Calculated properties

optB88-vdW on rev-vdW-DF2 geometries predicts that an ordered monolayer of the carboxylic acid C7H5F9O2 (R-COOH → RCOO* + H*, R = 1H,1H,2H,2H-perfluorohexyl, H* on a surface anion) on bare rutile TiO2(110) (3.49 molecules per nm², 2 per cell) (remark: not checked against measurements; sensitive to the slab's thickness; protons moved, so the layer isn't quite the equation's product) has a grafting energy per molecule from the vapour onto the ungrafted surface (favourable when negative) of -2.33 eV.
optB88-vdW on rev-vdW-DF2 geometries predicts that an ordered monolayer of the phosphonic acid C6H7O3P (R-PO(OH)2 → RPO3H* + ½ H2, R = phenyl) on clean Re(0001) single-crystal surface (3.81 molecules/nm², 2 per cell) (remark: not checked against measurements) has a grafting energy per molecule from the vapour onto the ungrafted surface (favourable when negative) of -2.74 eV.
BEEF-vdW on rev-vdW-DF2 geometries predicts that an ordered monolayer of the alkyne C6H10 (R-C≡CH → RCC* + ½ H2, R = butyl) on bare Pt(111) (5 molecules per nm², 1 per cell) (remark: not checked against measurements) has a grafting energy per molecule from the vapour onto the ungrafted surface (favourable when negative) of -0.80 eV and a substrate work function before coating of 5.92 eV.
rev-vdW-DF2 gives an ordered monolayer of the aminosilane C10H12F5NSi (O-H* + R-SiMe2(NMe2) → O-SiMe2R* + HNMe2, R = pentafluorophenyl) on hexagonal 4H-SiC(0001) with one OH per top-layer Si (2.44 molecules/nm², 1 per cell) (remark: not checked against measurements; on the hexagonally stacked one of this polytype's two terraces) a grafting energy per molecule from the vapour onto the ungrafted surface (favourable when negative) of 0.27 eV and an area-normalized reaction energy with respect to the uncoated substrate and the vapor (negative values favorable) of 0.7 eV/nm².
optB88-vdW on rev-vdW-DF2 geometries predicts that an ordered monolayer of the alcohol C4H10O (R-OH → RO* + H*, R = butyl, H* on a surface anion) on uncoated MgO(100) substrate (4.55 molecules/nm², 2 per cell) (remark: not checked against measurements; protons moved, so the layer isn't quite the equation's product) has a grafting energy per molecule from the vapour onto the ungrafted surface (favourable when negative) of -1.22 eV.
optB88-vdW on rev-vdW-DF2 geometries gives an ordered monolayer of the alcohol C8H18O (R-OH → RO* + ½ H2, R = octyl) on clean Rh(111) single-crystal surface (4.02 molecules/nm², 1 per cell) (remark: not checked against measurements) a grafting energy per molecule from the vapour onto the ungrafted surface (favourable when negative) of -1.25 eV.
rev-vdW-DF2 predicts that an ordered monolayer of the thiol C11H24S (R-SH → RS* + ½ H2, R = undecyl) on clean Ni(111) single-crystal surface (4.81 molecules/nm², 1 per cell) (remark: not checked against measurements) has a grafting energy per molecule from the vapour onto the ungrafted surface (favourable when negative) of -2.51 eV, an area-normalized reaction energy with respect to the uncoated substrate and the vapor (negative values favorable) of -12.1 eV/nm² and a substrate work function before coating of 5.38 eV.
optB88-vdW on rev-vdW-DF2 geometries gives an ordered monolayer of the thiol C11H25NS (R-SH → RS* + ½ H2, R = 11-aminoundecyl) on clean Mo(110) single-crystal surface (3.58 molecules/nm², 1 per cell) (remark: not checked against measurements) a grafting energy per molecule from the vapour onto the ungrafted surface (favourable when negative) of -3.80 eV.
BEEF-vdW on rev-vdW-DF2 geometries predicts that an ordered monolayer of the thiol C4H10S (R-SH → RS* + ½ H2, R = butyl) on bare Ru(10-10) (3.49 molecules per nm², 2 per cell) (remark: not checked against measurements) has a grafting energy per molecule from the vapour onto the ungrafted surface (favourable when negative) of -2.09 eV and a substrate work function before coating of 4.95 eV.
r2SCAN+rVV10 on rev-vdW-DF2 geometries gives an ordered monolayer of the phosphonic acid C7H9O3P (R-PO(OH)2 → RPO3H* + H*, R = benzyl, H* on a surface anion) on uncoated AlN(10-10) substrate (2.59 molecules/nm², 2 per cell) (remark: not checked against measurements; protons moved, so the layer isn't quite the equation's product) a grafting energy per molecule from the vapour onto the ungrafted surface (favourable when negative) of -7.48 eV.
BEEF-vdW on rev-vdW-DF2 geometries gives an ordered monolayer of the alcohol C8H18O (R-OH → RO* + ½ H2, R = octyl) on clean Ag(111) single-crystal surface (4.63 molecules/nm², 1 per cell) (remark: not checked against measurements) a grafting energy per molecule from the vapour onto the ungrafted surface (favourable when negative) of -0.01 eV and a substrate work function before coating of 4.64 eV.
r2SCAN+rVV10 on rev-vdW-DF2 geometries predicts that an ordered monolayer of C6H6O (R-OH → RO* + H*, R = phenyl, H* on a surface anion) on bare wurtzite ZnO(10-10) (2.39 molecules/nm², 2 per cell) (remark: not checked against measurements) has a grafting energy per molecule from the vapour onto the ungrafted surface (favourable when negative) of -2.34 eV.
BEEF-vdW on rev-vdW-DF2 geometries gives an ordered monolayer of the thiol C11H24S (R-SH → RS* + ½ H2, R = undecyl) on uncoated RuAl(110) substrate (3.99 molecules/nm², 1 per cell) (remark: not checked against measurements; r2SCAN+rVV10's magnetism here may be an artefact) a grafting energy per molecule from the vapour onto the ungrafted surface (favourable when negative) of -2.47 eV and a substrate work function before coating of 4.91 eV.
BEEF-vdW on rev-vdW-DF2 geometries predicts that an ordered monolayer of the thiol C10H5F17S (R-SH → RS* + H*, R = 1H,1H,2H,2H-perfluorodecyl, H* on a surface anion) on uncoated GaN(10-10) substrate (3.04 molecules/nm², 1 per cell) (remark: not checked against measurements) has a grafting energy per molecule from the vapour onto the ungrafted surface (favourable when negative) of -3.39 eV.
rev-vdW-DF2 gives an ordered monolayer of the thiol C11H22S (R-SH → RS* + H*, R = undec-10-enyl, H* on a surface anion) on bare monoclinic HfO2(001) (2.53 molecules per nm², 2 per cell) (remark: not checked against measurements; the surface may rebuild to a lower form; includes a rearrangement of the surface) a grafting energy per molecule from the vapour onto the ungrafted surface (favourable when negative) of -2.31 eV and an area-normalized reaction energy with respect to the uncoated substrate and the vapor (negative values favorable) of -5.8 eV/nm².
optB88-vdW on rev-vdW-DF2 geometries gives an ordered monolayer of the sulfonic acid C12H26O3S (R-SO3H → RSO3* + H*, R = dodecyl, H* on a surface anion) on bare tetragonal SrTiO3(001), TiO2-ended (3.3 molecules/nm², 1 per cell) (remark: not checked against measurements) a grafting energy per molecule from the vapour onto the ungrafted surface (favourable when negative) of -4.20 eV.
rev-vdW-DF2 predicts that an ordered monolayer of the phosphonic acid C12H24F3O3P (R-PO(OH)2 → RPO3H* + ½ H2, R = 12,12,12-trifluorododecyl) on bare Al(111) (3.63 molecules per nm², 1 per cell) (remark: not checked against measurements; a thicker slab binds a little more weakly) has a grafting energy per molecule from the vapour onto the ungrafted surface (favourable when negative) of -3.48 eV and an area-normalized reaction energy with respect to the uncoated substrate and the vapor (negative values favorable) of -12.6 eV/nm².
optB88-vdW on rev-vdW-DF2 geometries gives an ordered monolayer of C6H6O (R-OH → RO* + ½ H2, R = phenyl) on clean Cu(100) single-crystal surface (4.51 molecules/nm², 2 per cell) (remark: not checked against measurements) a grafting energy per molecule from the vapour onto the ungrafted surface (favourable when negative) of -0.96 eV.
optB88-vdW on rev-vdW-DF2 geometries gives an ordered monolayer of the thiol C10H5F17S (R-SH → RS* + ½ H2, R = 1H,1H,2H,2H-perfluorodecyl) on bare CoSi2(111), ending in a Si-Co-Si trilayer (2.34 molecules/nm², 2 per cell) (remark: not checked against measurements) a grafting energy per molecule from the vapour onto the ungrafted surface (favourable when negative) of -2.39 eV.
rev-vdW-DF2 predicts that an ordered monolayer of the amine C10H6F17N (R-NH2 → RNH2*, R = 1H,1H,2H,2H-perfluorodecyl) on adsorbate-free α-Al₂O₃(1-102) (2.74 molecules/nm², 2 per cell) (remark: not checked against measurements) has a grafting energy per molecule from the vapour onto the ungrafted surface (favourable when negative) of -2.42 eV and an area-normalized reaction energy with respect to the uncoated substrate and the vapor (negative values favorable) of -6.6 eV/nm².
optB88-vdW on rev-vdW-DF2 geometries predicts that an ordered monolayer of the phosphonic acid C18H39O3P (R-PO(OH)2 → RPO3H* + H*, R = octadecyl, H* on a surface anion) on bare β-Ga2O3(010) (2.91 molecules per nm², 2 per cell) (remark: not checked against measurements; the uncoated surface has a lower, rebuilt form; protons moved, so the layer isn't quite the equation's product; includes a rearrangement of the surface) has a grafting energy per molecule from the vapour onto the ungrafted surface (favourable when negative) of -5.89 eV.
r2SCAN+rVV10 on rev-vdW-DF2 geometries gives an ordered monolayer of the amine C18H39N (R-NH2 → RNH2*, R = octadecyl) on bare β-Mo₂N(001) (5.54 molecules/nm², 1 per cell) (remark: not checked against measurements; r2SCAN+rVV10's magnetism here may be an artefact; the uncoated surface has a lower, rebuilt form) a grafting energy per molecule from the vapour onto the ungrafted surface (favourable when negative) of -2.54 eV.
r2SCAN+rVV10 on rev-vdW-DF2 geometries predicts that an ordered monolayer of the phosphonic acid C6H7O3P (R-PO(OH)2 → RPO3H* + ½ H2, R = phenyl) on bare WC(0001), ending in W (3.9 molecules per nm², 2 per cell) (remark: not checked against measurements) has a grafting energy per molecule from the vapour onto the ungrafted surface (favourable when negative) of -3.19 eV and a substrate work function before coating of 5.15 eV.
r2SCAN+rVV10 on rev-vdW-DF2 geometries predicts that an ordered monolayer of the carboxylic acid C12H24O2 (R-COOH → RCOO* + ½ H2, R = undecyl) on bare Ir(111) (4.49 molecules per nm², 2 per cell) (remark: not checked against measurements; a thicker slab probably binds a little more strongly) has a grafting energy per molecule from the vapour onto the ungrafted surface (favourable when negative) of -1.87 eV.